[HISS] θ-Al2O3, Hf_Al, on the Al site with 6 O neighbours at a mean 1.93 Å, net spin 1 μB at charge 0 and 0 μB at charge -1 (remark: such values missed their lab check): relaxation energy (charge 0, from the geometry of charge -1) = 1.86 eV, Huang Rhys factor (charge 0, from the geometry of charge -1) = 55, effective phonon energy (charge 0, along the 0/-1 configuration coordinate) = 29 meV, relaxation energy (charge -1, from the geometry of charge 0) = 1.92 eV, Huang Rhys factor (charge -1, from the geometry of charge 0) = 37, effective phonon energy (charge -1, along the 0/-1 configuration coordinate) = 46 meV
[binary-encounter-Bethe (BEB) theory on Hartree-Fock orbitals with an ωB97M-V threshold] gaseous TePhCl, name: chloro(phenyl)tellurium (remark: not checked against measurements): electron-impact ionization rate coefficient (Maxwellian electrons, kT = 2 eV) = 1e-15 m³/s, electron-impact ionization rate coefficient (Maxwellian electrons, kT = 3 eV) = 6.5e-15 m³/s, electron-impact ionization rate coefficient (Maxwellian electrons, kT = 5 eV) = 3.5e-14 m³/s, electron-impact ionization rate coefficient (Maxwellian electrons, kT = 10 eV) = 1.6e-13 m³/s
[DD-PBE0 on HSE06 geometries] wurtzite ZnO, Pd_Zn, charge -1, spin 1/2, about Cs symmetry, nucleus: O with 3 Zn at 1.90 to 1.91 Å, 2.61 Å from the atom with the most spin: isotropic ¹⁷O hyperfine coupling a = -2.56 MHz, axial ¹⁷O hyperfine coupling b (A∥ = a + 2b) = -1.50 MHz, quadrupole coupling eQVzz/h of ¹⁷O = 3.07 MHz, net spin on the atom (in its Voronoi cell) = 0.005 electrons
[HSE06 ΔSCF] orthorhombic Hf0.5Zr0.5O2(100) on amorphous SiO2, O atom (bonded to 1 Si at 1.64 Å, 1 Hf at 2.16 Å and 1 Zr at 2.20 Å; 3.1 Å from the defect's centre; 0.1 Å into the orthorhombic Hf0.5Zr0.5O2 from the interface) at an O vacancy with added 2 H (charge +2; at the interface) in a stack (remark: atoms' shifts narrowly missed their lab check; one small model of the interface; the alloy is an ordered stand-in): core-level O 1s binding-energy shift (relative to the mean line inside the orthorhombic Hf0.5Zr0.5O2 without the defect) = 1.20 eV
[HISS] oxygen interstitial near the heterointerface of an amorphous HfO2 film on amorphous In2O3, 2.5 Å into the amorphous HfO2 from interface 1, bonded to 2 Hf + 1 O at charge +2, bonded to 3 Hf at charge -2, Fermi level at the VBM of amorphous In2O3, against O2 molecules (remark: one site in one model; its depth differs with its charge; not checked against measurements): formation energy (charge +2) = -2.35 eV
[PBEsol] wurtzite-type Al0.67Sc0.33N with calcium substituted on 8.33% and titanium on 8.33% of the cation sites, stress-free, one quasi-random Al24Sc16Ti4Ca4N48 cell, uniform polarization reversal through the layered hexagonal structure (remark: the same calculation in r2SCAN+rVV10 missed its lab check; real films switch at far lower fields): intrinsic coercive field from the path's steepest slope (forward) = 4.8 MV/cm, intrinsic coercive field from the path's steepest slope (backward) = 3.1 MV/cm
[r2SCAN] amorphous oxide with a metal composition of In:Ga:Zn = 1:2:1, Ga atom (bonded to 4 O; 3.40 Å from the defect) at an O vacancy (charge +2; the missing O was bonded to 1 In and 3 Ga; nearest metals In at 2.0 Å, Ga at 2.3 Å, Ga at 2.3 Å, Ga at 2.6 Å and Ga at 3.4 Å) (remark: not checked against measurements; a learned potential made the glass; includes a lasting rearrangement of the glass; without the cell's charged background, about 0.2 eV higher per unit of positive charge; with the core hole its sign may differ): initial-state Ga 1s binding-energy shift (relative to its element's mean in the defect-free film) = 0.06 eV, initial-state Ga 1s binding-energy shift (relative to the same atom without the defect) = -0.16 eV
[ωB97X-D3(BJ)] reactant complex of the gas-phase ligand exchange Ru(dmpd)2 + AlCl3 → Ru(dmpd)Cl + Al(dmpd)Cl2, singlet; dmpd: 2,4-dimethylpentadienyl: entropy at 298 K and 1 bar relative to the separated reactants = -182.1 J/(mol K), Ru-Al distance (additional bond between the two reactants) = 2.66 Å, Ru-Al Mayer bond order (additional bond between the two reactants) = 0.33, C-Al distance (additional bond between the two reactants) = 2.70 Å, C-Al Mayer bond order (additional bond between the two reactants) = 0.16, total Hirshfeld charge on the first reactant's atoms = 0.51 e
[PBEsol on HSE06 geometries] monoclinic Ga2O3, Mo_Ga, charge 0, spin 3/2, on the Ga site with 6 O at a mean 2.00 Å, about Cs symmetry, nucleus: O with 2 Ga at 1.82 Å and 1 Mo at 2.06 Å, 2.06 Å from the atom with the most spin: isotropic ¹⁷O hyperfine coupling a = 1.43 MHz, axial ¹⁷O hyperfine coupling b (A∥ = a + 2b) = -1.92 MHz, quadrupole coupling eQVzz/h of ¹⁷O = 5.80 MHz, net spin on the atom (in its Voronoi cell) = 0.102 electrons
[LAK on r²SCAN geometries] amorphous In-Ga-Zn oxide (In:Ga:Zn = 1:3:6), O atom (bonded to 2 Ga and 1 Zn at 1.86 to 1.96 Å), defect-free, quenched sample 8 (remark: such values missed their lab check; a learned potential made the glass): quadrupole coupling C_Q of ¹⁷O = 5.14 MHz
[HSE06 on r²SCAN geometries] amorphous In-Zn oxide (In:Zn = 1:5), O atom (bonded to 1 In and 3 Zn; 2.62 Å from the defect) (the higher in coupling of 2 such) at an O vacancy with one H 2.7 Å away (charge -1; as H on metal; the missing O was bonded to 4 Zn; the metals nearest to the vacant site are Zn at 1.6 Å, Zn at 1.7 Å, Zn at 1.7 Å, Zn at 2.8 Å and Zn at 3.1 Å) (remark: such values missed their lab check; a learned potential made the glass; metals trap two of the electrons, and in HSE06 such forms are almost never as stable as charge +1): quadrupole coupling C_Q of ¹⁷O = 4.12 MHz
[HISS] rutile (TiO2), Ru_Ti, net spin 3 μB at charge +1 and 2 μB at charge 0, in a metastable form at charge +1 (remark: depends on the cell's size): mass-weighted displacement ΔQ between the charge states (+1/0) = 1.22 amu^½ Å, largest displacement of an atom between the charge states (+1/0) = 0.08 Å
[RPBE on rescaled r²SCAN geometries] W2N in I41/amd, free-standing 0.48 nm diameter [001] nanowire, 12 atoms per repeat, as W8N4, 300 K, current along the wire (remark: not checked against measurements; functionals differ widely on its moments): ballistic conductance (Fermi level shifted by -0.2 eV) = 0.185 G₀, ballistic conductance (Fermi level shifted by -0.1 eV) = 0.582 G₀, ballistic conductance (Fermi level shifted by +0.1 eV) = 1.78 G₀, ballistic conductance (Fermi level shifted by +0.2 eV) = 1.27 G₀
[r²SCAN+rVV10] ordered Mg0.75Cd0.25Te in P-43m, Ta_i, an ordered alloy (remark: the spin is unsure; a lower state may be missing): unpaired electrons (charge +3) = 2, unpaired electrons (charge +2) = 3, unpaired electrons (charge +1) = 2, local moment on the Ta atom (charge +3, in its PAW sphere) = 1.33 μB, local moment on the Ta atom (charge +2, in its PAW sphere) = 1.81 μB, local moment on the Ta atom (charge +1, in its PAW sphere) = 1.31 μB
[r2SCAN] amorphous In-Ga-Zn oxide (In:Ga:Zn = 1:4:1), O atom (bonded to 1 In, 2 Ga and 1 Zn; 3.22 Å from the defect) at interstitial H (charge +1; as a hydroxyl; nearest metals Ga at 2.4 Å, In at 2.7 Å, Ga at 3.0 Å, Zn at 3.1 Å and Ga at 3.4 Å) (remark: not checked against measurements; a learned potential made the glass; without the cell's charged background, about 0.2 eV higher per unit of positive charge; with the core hole its sign may differ): initial-state O 1s binding-energy shift (relative to its element's mean in the defect-free film) = 0.25 eV, initial-state O 1s binding-energy shift (relative to the same atom without the defect) = 0.15 eV
[HSE06] rhombohedral Bi2Se3 in R-3m, Gd on Bi's site (remark: this method missed its lab check): only stable charge = 0.00 e
[r²SCAN+rVV10] HfO2 (orthorhombic, Pbcn, non-polar) with 3.12% of the O sites left vacant without charge compensation, clamped to the polar phase's (001) plane at -2% biaxial strain, in its own lowest orientation, Hf32O62 cell: mean Bader charge of Hf = 2.65 e, mean Bader charge of O = -1.37 e
[LDA on r²SCAN+rVV10 geometries] Pca2_1 Hf0.5Zr0.5O2 (101) slab in vacuum (8 cation layers), polar axis c, Hf and Zr in alternate planes, with 1 NH3 taken up on each face per 37 Å² cell (remark: not checked against measurements; includes the effect of the field from its faces' net charge; it may have no barrier to the lower form; only metastable): excess energy per surface area (mean of both faces, relative to the crystal and free NH3 at 0 K) = 1.251 J/m², energy relative to the bulk monoclinic (P21/c) phase and free NH3 at 0 K = 402.4 meV per cation
[LAK on r²SCAN geometries] amorphous In-Zn oxide (In:Zn = 1:2), Zn atom (bonded to 4 O and 1 H; to 4 O without the defect; 1.93 Å from the defect) at interstitial H (charge -1; as H on metal; nearest metals Zn at 1.9 Å, In at 1.9 Å, Zn at 1.9 Å, Zn at 3.2 Å and Zn at 3.2 Å) (remark: such values missed their lab check; a learned potential made the glass; usually not the lowest form at this charge; includes a lasting rearrangement of the glass; the sign means little, as η is near 1): quadrupole coupling C_Q of ⁶⁷Zn = 31.3 MHz
[r2SCAN] Pt3Ti in Pm-3m, cleavage on the (111) plane, L12 structure, cut between atomic planes 2.26 Å apart, with Pt and Ti outermost on both sides: rigid separation energy (at a rigid opening of 0.15 Å) = 0.150 J/m², rigid separation energy (at a rigid opening of 0.3 Å) = 0.504 J/m², rigid separation energy (at a rigid opening of 0.45 Å) = 0.946 J/m², rigid separation energy (at a rigid opening of 0.5 Å) = 1.100 J/m², rigid separation energy (at a rigid opening of 0.6 Å) = 1.407 J/m², rigid separation energy (at a rigid opening of 0.8 Å) = 1.985 J/m²
[r²SCAN ΔSCF] rutile GeO2 in P42/mnm, F_O–Sb_Ge pair, charge 0, atom: Sb with 5 O at 2.02 to 2.16 Å and 1 F at 2.35 Å, part of the defect (remark: such values missed their lab check, which had only other elements): core-level Sb 3d binding-energy shift (relative to Sb on Ge's site at charge +1) = -2.42 eV, initial-state part of the Sb 3d shift (relative to Sb on Ge's site at charge +1) = -2.24 eV, final-state (screening) part of the Sb 3d shift (relative to Sb on Ge's site at charge +1) = -0.18 eV
[r²SCAN+rVV10] α-cristobalite SiO2(101) with a single-silanol density of 4.9 nm⁻², band of the torsion of OH bonded to Si (mixed with the bend of OH bonded to Hf; one mode per cell) at the reacting site after the step O-HfI3* + H2O → O-HfI2(OH)* + HI (earlier: HfI4 binds at O-H and loses I as HI), 1.6 nm² cell (remark: such values missed their lab check in r2SCAN+rVV10; the product may have lower forms; less sure, as it couples to atoms that were held): harmonic wavenumber = 748 cm-1, harmonic wavenumber with D in place of H = 530 cm-1
[r²SCAN with a full core hole] gallium zinc oxide (amorphous, 1 Ga per 2 Zn), O atom (of a hydroxyl; neighbours Zn at 2.04 Å (which has 4 O), Zn at 2.05 Å (4 O), Zn at 2.12 Å (4 O); H at 0.979 Å; 0.98 Å from the defect) at interstitial H (charge +1; as a hydroxyl; nearest metals Zn at 2.3 Å, Zn at 2.4 Å, Ga at 2.5 Å, Zn at 2.5 Å and Zn at 2.5 Å) (remark: such values missed their lab check; a learned potential made the glass): shift of the onset of the O K-edge absorption (relative to the same atom without the defect) = 2.23 eV, shift of the centroid of the O K-edge absorption (relative to the same atom without the defect) = 0.72 eV
[LDA] rutile TiO2 with 2 Y for Ti and 1 O vacancy in 8 formula units, lowest arrangement found, (101) film clamped to the lattice of IrO2, space group P1 (remark: not checked against measurements; the rutile cell is partly reconstructed; the film keeps a shear from its dopants' order): strain imposed on the film's plane through the basal lattice constant (positive if tensile) = -5.45 %, strain imposed on the film's plane through lattice constant c (positive if tensile) = 1.28 %